When C<sub>2</sub>H<sub>4</sub>P<sub>4</sub> in Cc (at 3 GPa) is calculated with rVV10, the orientationally averaged effective hole mass (harmonic average) is 1.762 m0.